formula & space group & method & remark & energy of formation [eV/atom] \\
\hline
Al3 Pt1 Si2 Zr3 & P-62m & optB86b-vdW & - & -0.81 \\
CaZnIn & I4/mmm & HSE06 & doubtful: it includes the strain energy of another functional's geometry & -0.29 \\
Be1 N2 O1 Sr3 & P4/mmm & PBEsol & - & -1.43 \\
In1 N1 Sn3 & Pm-3m & PBEsol & - & 0.35 \\
Ag1 Pt5 & C2/m & BLYP & - & -0.01 \\
Cu6 Ni1 Rh1 & P4/mmm & r²SCAN & - & 0.04 \\
Rb1 Sc1 Se2 & P-3m1 & PBEsol & - & -1.58 \\
Cd1 P1 Rb1 & P-6m2 & HSE06 & - & -0.37 \\
Hf1 Se7 Te1 W3 & P3m1 & rVV10 & - & -0.51 \\
Ge1 Nb1 Ni1 & P4/nmm & HSE06 & doubtful: it includes the strain energy of another functional's geometry & -0.52 \\
Ag2 Au2 Mg2 Sc1 Zr1 & P-4m2 & PBEsol & - & -0.48 \\
Ir1 Pt2 W3 & P4/mmm & rev-vdW-DF2 & - & -0.22 \\